DFT results

Formula & Symmetry & System & Theory & Formation energy [eV per atom] \\
\hline
rhombohedral Hg1 Pt2 Sn4 & R-3m, rhombohedral & - & GGA-PBEsol & -0.40 \\
tetragonal Ag2 Mg1 Y1 & P4/mmm, tetragonal & - & HSE06 hybrid DFT & -0.26 \\
monoclinic Mo3 Se6 Ta1 Te2 & Cm, monoclinic & - & rev-vdW-DF2 & -0.57 \\
NiAs-type NbS & - & NiAs-type before relaxation & MS-PBEl & -0.86 \\